First-principles data

With DFT (r2SCAN), we obtain for a dilute Hf solute on Cr's site in Cr3B4 (space group Immm) (remark: with a chemical potential of -0.64 eV for the replaced atom) a heat of solution from its element of -1.44 eV.
Calculations on a dilute Al dopant in NiCu<sub>3</sub> (space group Pm-3m) with DFT (r2SCAN) (remark: it replaces Cu; with a chemical potential of 0.0 eV for the replaced atom) yield a heat of solution from its element of -1.59 eV.